Simulation summary

[HSE06 with r²SCAN's spin-orbit shift] 1L-HfS2/1L-MoS2: calculated lower sheet's gap = 2.074 eV, calculated upper sheet's gap = 2.007 eV
[HSE06 with r²SCAN's spin-orbit shift] MoO3 on HfNBr (remark: unreliable, as it has next to no gap): calculated lower sheet's gap = 2.972 eV, calculated upper sheet's gap = 3.037 eV